[DFT-PBEsol] ordered Mg0.5Zn0.5O in P4/mmm: ε(0) = 16
[DFT (LDA)] O4TiV(010) surface in Cmmm, 6.4 Å thick layer: calculated E_gap = 0.0 eV
[optB88-vdW] 1T-TiSe2 in P-3m1: mean density of states in a window of roughly ±0.2 eV centred on EF = 0.306 states/eV per atom, mean Fermi velocity ⟨vF⟩ = 3.291 10⁵ m/s
[DFT-r2SCAN] cubic zirconium(III) nitride, substitutional carbon on the nitrogen site, doped with 25% carbon: mean density of states in a window of roughly ±0.4 eV centred on EF = 0.279 states/eV per atom